First-principles data

CrIr5P in P4/mmm by DFT (r2SCAN) → site-projected magnetic moment of Cr 2.04 Bohr magnetons
Cu6TaNbSe8 in #216 by DFT (r2SCAN) → ⟨q_Bader⟩(Cu) 0.35 e, ⟨q_Bader⟩(Ta) 1.67 e, ⟨q_Bader⟩(Nb) 1.55 e, ⟨q_Bader⟩(Se) -0.67 e
ordered Ga0.5Al0.5Te in #62 by r²SCAN+rVV10 → calculated bandgap energy 1.15 eV
La5Pt2Sn in #140 by DFT (r2SCAN) → V_zz at the Sn nucleus -3.79 ×10²¹ V/m², η of the EFG at Sn 0.00